| Crystal | Symmetry | Method | Compression modulus [GPa] |
|---|---|---|---|
| HfPd2Cu intermetallic | I4/mmm, No. 139 | PET-MAD-S 1.6 (machine-learned potential) | 159 |
| Cs2OsCl2Br4 | I4/mmm, No. 139 | SevenNet-0 (machine-learned potential) | 7 |